1T-TaS2: theory against experiment

### Debye temperature
| source | value | notes |
|---|---|---|
| r2SCAN+rVV10 | 273 K | calculated |
| expt. | 172 K | 1T, calorimetric, quenched; from T^3 term, counting one atom per mole, low-temperature heat capacity |
| expt. | 165 K | 1T, calorimetric, quenched with excess S; from T^3 term, counting one atom per mole, low-temperature heat capacity |

### Lattice constant c
| source | value | notes |
|---|---|---|
| r2SCAN+rVV10 | 5.948 Å | calculated |
| PBE+D3(BJ) | 5.783 Å | calculated |
| r2SCAN+D3(BJ) | 5.922 Å | calculated |
| rVV10 | 5.941 Å | calculated |
| rev-vdW-DF2 | 5.894 Å | calculated |
| expt. | 5.9 Å | 1T, 298 K, powder X-ray diffraction |
| expt. | 5.91 Å | CdI2 type (C6) |
| expt. | 5.859 Å | 1T |
| expt. | 5.897 Å | CdI2 type |

### Density
| source | value | notes |
|---|---|---|
| r2SCAN+D3(BJ) | 7.013 g/cm³ | calculated |
| PBE+D3(BJ) | 7.341 g/cm³ | calculated |
| rev-vdW-DF2 | 7.08 g/cm³ | calculated |
| rVV10 | 6.801 g/cm³ | calculated |
| vdW-DF-cx | 7.24 g/cm³ | calculated |
| r2SCAN+rVV10 | 6.97 g/cm³ | calculated |
| optB86b-vdW | 7.07 g/cm³ | calculated |
| r2SCAN+D4 | 6.87 g/cm³ | calculated |
| r²SCAN | 6.64 g/cm³ | calculated |
| vdW-DF3-opt2 | 7.15 g/cm³ | calculated |
| expt. | 7.16 g/cm³ | 1s, x-ray |

### Lattice constant a
| source | value | notes |
|---|---|---|
| rVV10 | 3.41 Å | calculated |
| rev-vdW-DF2 | 3.35 Å | calculated |
| PBE+D3(BJ) | 3.327 Å | calculated |
| r2SCAN+D3(BJ) | 3.363 Å | calculated |
| r2SCAN+rVV10 | 3.366 Å | calculated |
| expt. | 3.365 Å | 1T, subcell of a superstructure |
| expt. | 3.36 Å | octahedral coordination |
| expt. | 3.346 Å | 1T |
| expt. | 3.35 Å | 1T |